Computed values

When vanadium(III) chloride (space group R-3) is calculated with PBE0 (remark: not the ground state), the largest local spin magnetic moment μ_spin is 1.860 μB.
We ran PET-OMat-S (machine-learned potential) on CuCo2AlO4 (space group C2/m) (biaxially strained by +1% in the (001) plane) and found that its strain energy is 2.222 meV per atom and its avg. in-plane stress (+ = tension) is 3.489 GPa.
When Hf4Co7Ge6 (space group Im-3m) (-0.75% biaxial strain in the (110) plane) is calculated with PET-OMat-S (machine-learned potential), the mean atomic volume is 14.0 A^3/atom.
When cesium hexaiodostannate double perovskite is calculated with PBE+D3(BJ) (remark: without LO-TO splitting), the highest Γ-point phonon frequency is 154 cm^-1.
When HgZnSe2 (space group P3m1) (biaxially strained by +1.6% in the (10-10) plane) is calculated with DFT-HSE06, the calculated E_gap is 0.62 eV.
When MnFePtNi9 (space group P4mm) (biaxially strained by -2.4% in the (110) plane) is calculated with DFT-PBE, the net magnetic moment μ is 0.96 μB per atom.
We ran DFT-PBE on HfTiTa2Si8 (space group Pm) and found that its E_f is -0.41 eV per atom.
We ran SevenNet-0 (machine-learned potential) on Rb2PbSeSO6 (space group R-3m) and found that its Voigt–Reuss–Hill shear modulus is 9.47 GPa, its VRH-averaged elastic modulus E is 25.43 GPa, its C11 is 53.72 GPa, its C12 is 23.41 GPa, its C13 is 16.42 GPa and its C33 is 32.59 GPa.
When Ga5P4As (space group I-4m2) is calculated with PBE+D3 (remark: doubtful: it includes the strain energy of another functional's geometry), the E_f is -0.42 eV per atom.
When BiSb3Se2Te4 (space group Pm) is calculated with PBEsol+D3(BJ), the calculated direct band gap is 0.164 eV.
When PHF2 (space group P212121) (biaxially strained by -0.75% in the (001) plane) is calculated with rev-vdW-DF2, the mean atomic volume is 13.2 A^3/atom.
We ran DFT-r2SCAN on TaVMoO8 (space group Cm) (+1% strain applied along the [001] axis) and found that its effective mass of electrons is 1.27 mₑ.
We ran DFT-PBEsol on lithium indium tungstate (space group P2) and found that its E_f is -2.15 eV per atom.
We ran DFT-PBE on Li2GeTeO6 (space group R3) and found that its lowest zone-center optical phonon frequency (negative if imaginary) is 218.5 cm^-1, its average electronic part of the relative permittivity is 4.641 and its long-wavelength index of refraction (isotropic average) is 2.154.
When Mg2GaVP4 (space group I-4) (biaxially strained by +2% in the (100) plane) is calculated with DFT-HSE06, the calculated E_gap is 0.68 eV.
When delafossite YCuO2 (space group R-3m) (-0.5% uniaxial strain along [0001]) is calculated with PBE0, the calculated E_gap is 4.68 eV. As measured, unstrained YCuO2 (phase not stated) has an optical gap of 3.5 eV.
When B1 holmium arsenide (biaxially strained by +1.5% in the (110) plane) is calculated with DFT-PBE (remark: not the ground state), the average band velocity magnitude at EF is 0.305 10⁵ m/s and the largest local spin magnetic moment μ_spin is 3.727 μB.
When AlTaO4 (space group Pbcn) is calculated with MACE-MPA-0+D3(BJ) (machine-learned potential), the E_f is -3.15 eV per atom.
We ran DFT-PBE on zirconium germanate (space group I-4m2) and found that its E_f is -2.44 eV per atom.
When LiBaP (space group P-6m2) (same cell size and shape as LiBaAs) is calculated with DFT-PBEsol (remark: without LO-TO splitting), the highest Γ-point phonon frequency is 335 cm^-1.
We ran DFT-r2SCAN on SnSi3 (space group P2/m) and found that its mean atomic volume is 23.3 A^3/atom.
We ran DFT-r2SCAN on MoSnS4 (space group Cmmm) and found that its unit-cell parameter a is 8.047 Å, its cell parameter along the b axis is 8.129 Å, its lattice parameter c is 3.881 Å, its density is 4.486 g/cm3, its mean nearest-neighbour distance is 2.425 Å and its shortest S–neighbor distance in the first coordination shell is 2.378 Å.
When YSc4N5 (space group C2/m) (-1.5% biaxial strain in the (010) plane) is calculated with DFT-PBE, the mean atomic volume is 11.9 A^3/atom.
We ran DFT-PBE on RuCo5 (space group P-3m1) (-3.6% biaxial strain in the (0001) plane) and found that its density of states within about 0.4 eV of the Fermi energy is 1.044 states/eV per atom, its electron spin polarization in an energy window around EF is -39.40 %, its largest local spin magnetic moment μ_spin is 1.620 μB, its strain energy is 47.33 meV per atom and its avg. in-plane stress (+ = tension) is -19.41 GPa.